Simulation summary

crystal & space group & system & functional & remark & ¹⁷⁷Hf principal hyperfine coupling constant (smallest in magnitude) [MHz] & intermediate-magnitude principal value of the ¹⁷⁷Hf hyperfine tensor [MHz] & ¹⁷⁷Hf principal hyperfine coupling constant (largest in magnitude) [MHz] \\
\hline
monoclinic HfO2 & P21/c & La on Hf's site next to W on Hf's site, charge -2, spin 3/2, about C1 symmetry, nucleus: Hf with 7 O at 2.06 to 2.19 Å, 3.2 Å from the atom with the most spin & HSE06 & hardly checked against measurements for such a metal; the isotropic part lacks core polarization & 7.25 & 7.54 & 7.78 \\